Calculations on Li3Mn3RhS8 (R-3m) with DFT (r2SCAN) yield a saturation magnetisation μ_0M_s of 0.16 T and a Fermi-level spin polarization of 38 %.

Calculations on RbCdTiCl6 (Cc) with r²SCAN+U+rVV10 yield a saturation magnetisation μ_0M_s of 0.044 T.

Calculations on Ni12IrZn3 (P4/mmm) with DFT (r2SCAN) yield a saturation magnetisation μ_0M_s of 0.44 T and a Fermi-level spin polarization of -61 %.

Calculations on Rb3Ac2US6 (C2/m) with r²SCAN+rVV10 yield a saturation magnetisation μ_0M_s of 0.093 T.

Calculations on NiBr3 (R-3) with r²SCAN+U+rVV10 yield a saturation magnetisation μ_0M_s of 0.12 T and a Fermi-level spin polarization of 100 %.

With DFT (r2SCAN), we obtain for La3Y4In4 (Immm) a saturation magnetisation μ_0M_s of 0.080 T and a Fermi-level spin polarization of 38 %.

With DFT (r2SCAN), we obtain for YFe6Co6 (Immm) a saturation magnetisation μ_0M_s of 1.88 T and a Fermi-level spin polarization of -56 %.

With r²SCAN+U, we obtain for NaTl2PuI6 (R3) a saturation magnetisation μ_0M_s of 0.13 T.

With DFT (r2SCAN), we obtain for VCr4Mn5 (P4/mmm) a saturation magnetisation μ_0M_s of 0.27 T and a Fermi-level spin polarization of 21 %.

Calculations on Li2Tl2IrO6 (C2/m) with DFT (r2SCAN) yield a saturation magnetisation μ_0M_s of 0.082 T and a Fermi-level spin polarization of -100 %.

With DFT (r2SCAN), we obtain for Y2ZnSi (P21/m) a saturation magnetisation μ_0M_s of 0.080 T and a Fermi-level spin polarization of 23 %.

With r²SCAN+rVV10, we obtain for K3Cu2PuCl9 (C2/m) a saturation magnetisation μ_0M_s of 0.12 T and a Fermi-level spin polarization of 100 %.

Calculations on Ta3Mn2Fe (P4/mmm) with DFT (r2SCAN) yield a saturation magnetisation μ_0M_s of 0.11 T and a Fermi-level spin polarization of 63 %.

With DFT (r2SCAN), we obtain for Hf2VPd4As4 (Pm) a saturation magnetisation μ_0M_s of 0.085 T and a Fermi-level spin polarization of 52 %.

With DFT (r2SCAN), we obtain for Sc14ZrIn (Amm2) a saturation magnetisation μ_0M_s of 0.036 T and a Fermi-level spin polarization of -6 %.

Calculations on Rb2LiUBr6 (Fm-3m) with r²SCAN+U yield a saturation magnetisation μ_0M_s of 0.10 T.

With r²SCAN+rVV10, we obtain for La6RhTe2 (P-62m) a saturation magnetisation μ_0M_s of 0.026 T and a Fermi-level spin polarization of 6 %.

Calculations on YCr2Fe2 (I4/mmm) with DFT (r2SCAN) yield a saturation magnetisation μ_0M_s of 0.18 T and a Fermi-level spin polarization of 14 %.

Calculations on Ti2NbFe3 (P4/mmm) with DFT (r2SCAN) yield a saturation magnetisation μ_0M_s of 0.28 T and a Fermi-level spin polarization of 10 %.

With DFT (r2SCAN), we obtain for MnPd4Au3 (I4/mmm) a saturation magnetisation μ_0M_s of 0.44 T and a Fermi-level spin polarization of 1 %.

Calculations on RbCeBe2Cl8 (R-3) with r²SCAN+U yield a saturation magnetisation μ_0M_s of 0.037 T.

Calculations on Rb4Ac3NpTe8 (R-3m) with r²SCAN+rVV10 yield a saturation magnetisation μ_0M_s of 0.069 T.

With r²SCAN+rVV10, we obtain for K3CeU3Se8 (R-3m) a saturation magnetisation μ_0M_s of 0.22 T and a Fermi-level spin polarization of 100 %.

With DFT (r2SCAN), we obtain for Sc2Co2Ni15 (R-3m) a saturation magnetisation μ_0M_s of 0.58 T and a Fermi-level spin polarization of -68 %.